crystal; system; theory; remark; integrated IR absorption intensity per cell, polarised along the surface normal [km/mol]
(101) surface of α-cristobalite SiO₂ with 4.9 Q³ silanols/nm²; "band of the Hf-O stretch of OH bonded to Hf (mixed with the bend of OH bonded to Hf; the 2nd highest in wavenumber of 3 such; one mode per cell) at the reacting site before the step Hf-O-H* + HfCl4 → Hf-O-HfCl3* + HCl (earlier: HfCl4 binds at O-H and loses Cl as HCl, then H2O replaces the grafted group's Cl with OH, releasing HCl (three times)), cell area 1.6 nm²"; PBEsol; "not checked against measurements; less sure, as it couples to atoms that were held"; 1.4
Si(001)-2×1 surface without adsorbates; band of the rock of BH2 bonded to two Ge (one mode per cell) at the reacting site after the step BH3(g) → BH2* + H* (at the two atoms of one dimer (bare Ge and bare Ge)), cell area 2.4 nm²; PBEsol; "not checked against measurements; the product may have lower forms"; 0.0